According to DFT-LDA, a bilayer of PtSSe (S-Pt-Se from the bottom) in AbC AbC stacking (atomic planes listed from the bottom, A/B/C for anions and a/b/c for cations) (remark: not checked against measurements) has a van der Waals gap (distance between facing atomic planes) of 2.264 Å, a Δφ (electrostatic potential in vacuum, above minus below) of 1019.7 mV, an interlayer shear phonon frequency with the layers treated as rigid of 37.2 cm⁻¹ and an interlayer breathing frequency ω$_{LB}$ in the rigid-layer model of 37.2 cm⁻¹.